Calculated properties

Sr2Pt6Ge3 (space group P-62m); r²SCAN; unscreened Drude plasma frequency ħω_p: 3.35 eV; lowest of the three principal unscreened plasma energies: 3.07 eV; lowest plasmon energy: 13.25 eV; solar absorptance of an opaque sample: 45 %; visible light transmittance of a 10 nm film: 26 %; spectral width of the hyperbolic regime: 0.00 eV
Ti3Nb (space group Pmmn); r²SCAN; unscreened Drude plasma frequency ħω_p: 3.97 eV; lowest of the three principal unscreened plasma energies: 3.81 eV; lowest plasmon energy: 9.79 eV; solar absorptance of an opaque sample: 39 %; visible light transmittance of a 10 nm film: 17 %; spectral width of the hyperbolic regime: 0.00 eV
Zr6CuAu (space group Pm-3); r²SCAN; unscreened Drude plasma frequency ħω_p: 3.89 eV; lowest plasmon energy: 15.80 eV; −ε_1/ε_2 at 633 nm: 0.50; solar absorptance of an opaque sample: 33 %; visible light transmittance of a 10 nm film: 20 %; mean imaginary part of the interband dielectric function from 800 to 2500 nm: 47
Sc4ZrNi5 (space group P4/mmm); r²SCAN; unscreened Drude plasma frequency ħω_p: 5.55 eV; lowest of the three principal unscreened plasma energies: 5.22 eV; lowest plasmon energy: 13.39 eV; solar absorptance of an opaque sample: 42 %; visible light transmittance of a 10 nm film: 42 %; spectral width of the hyperbolic regime: 0.00 eV
Y3Cu2Ga3 (space group Cmcm); r²SCAN; unscreened Drude plasma frequency ħω_p: 3.13 eV; lowest of the three principal unscreened plasma energies: 2.40 eV; lowest plasmon energy: 13.71 eV; −ε_1/ε_2 at 633 nm: 0.26; solar absorptance of an opaque sample: 44 %; visible light transmittance of a 10 nm film: 37 %
Cu6Zn5 (space group Immm); r²SCAN; unscreened Drude plasma frequency ħω_p: 7.69 eV; lowest of the three principal unscreened plasma energies: 7.37 eV; lowest plasmon energy: 12.51 eV; −ε_1/ε_2 at 633 nm: 1.9; solar absorptance of an opaque sample: 22 %; visible light transmittance of a 10 nm film: 38 %
CuAuZnAl (space group F-43m); r²SCAN; unscreened Drude plasma frequency ħω_p: 8.34 eV; lowest plasmon energy: 14.43 eV; −ε_1/ε_2 at 633 nm: 0.27; solar absorptance of an opaque sample: 28 %; visible light transmittance of a 10 nm film: 17 %; mean imaginary part of the interband dielectric function from 800 to 2500 nm: 8.9
Hf8Pd3In (space group P4/mmm); r²SCAN; unscreened Drude plasma frequency ħω_p: 3.68 eV; lowest of the three principal unscreened plasma energies: 2.83 eV; lowest plasmon energy: 13.11 eV; −ε_1/ε_2 at 633 nm: 0.04; solar absorptance of an opaque sample: 43 %; visible light transmittance of a 10 nm film: 20 %